According to PBEsol+D3(BJ), As3Sb [Pm] (+1.6% uniaxial strain along [001]) has an E(ε) − E(0) of 2.788 meV/atom and a uniaxial tensile stress (negative in compression) of 2.342 GPa. At the PBE level, SrMnNi₂Au₂ [No. 62] shows an E_form of -0.17 eV/atom. According to LAK, Ba₂LaNbO₆ [No. 12] has a calculated direct band gap of 3.852 eV. At the LDA level, Mg5S3Se2 [R3m] shows a calculated direct band gap of 2.450 eV. According to PET-OMat-S (machine-learned potential), RuCoNiSi₆ [No. 156] (+0.75% biaxial strain in the (0001) plane) has an E(ε) − E(0) of 0.787 meV/atom and an average in-plane normal stress (+ tensile, − compressive) of 1.240 GPa. According to r2SCAN+rVV10, SiSSe [No. 156] has a calculated direct band gap of 1.776 eV. According to MACE-MPA-0 (machine-learned potential), ordered Mg₀.₂₅Hg₀.₂₅Zn₀.₅O [No. 6] has a cell volume per atom of 13.7 Å³/atom. At the LAK level, HfNbFe4 [F-43m] shows a DOS within ~0.2 eV of EF of 0.683 states/eV per atom, a spin polarisation in the vicinity of the Fermi level of 21.19 % and a largest local spin magnetic moment μ_spin of 2.544 μ_B.